| compound | system | theory | remark | result |
|---|---|---|---|---|
| amorphous multicomponent oxide with In, Ga and Zn cations in a mole ratio of 2:1:2 | interstitial H (charge 0; as H on metal; nearest metals Zn at 1.7 Å, Ga at 2.0 Å, In at 2.9 Å, In at 3.0 Å and Ga at 3.2 Å) | HSE06 | not checked against measurements; a learned potential made the glass; the structure isn't a minimum in HSE06 | −U/2 with U = E(q+1) + E(q−1) − 2E(q), positive if this form is never stable, counting only the hydride at -1 2.32 eV |
| amorphous In-Zn oxide (In:Zn = 1:5) | O vacancy holding one H (charge 0; as H on metal; the missing O was bonded to 2 In and 1 Zn; nearest metals In at 2.3 Å, Zn at 2.5 Å, Zn at 2.6 Å, In at 2.7 Å and In at 2.8 Å) | HSE06 | not checked against measurements; a learned potential made the glass; the structure isn't a minimum in HSE06 | energy relative to the average of the states with one more and one fewer electron (positive means this form is never stable) 1.75 eV |